Calculations on acetylacetone (enol) adsorbed on Si(110), with one H on each top Si atom (coverage 0.80 per nm², reacted: C5H9O2 (with H from the surface, on Si), 1 C-H bond opened and 1 C-H bond formed) with RPBE-D3//r2SCAN+rVV10 (remark: not checked against measurements; other products may be lower) yield a reaction energy for chemisorption from the gas, with reaction at the surface (negative = exothermic) of -0.79 eV.
Calculations on trimethylsiloxy-functionalized α-cristobalite SiO2(101) (2.4 OSiMe3 and 2.4 OH per nm²) with adsorbed CO2 (coverage 0.61 per nm², reacted: C2H3O2 (with CH3 from the surface, on Si)) with HSE06-D3//r2SCAN+rVV10 (remark: not checked against measurements; one of several forms of this termination; other products may be lower) yield a reaction energy for chemisorption from the gas, with reaction at the surface (negative = exothermic) of -1.10 eV.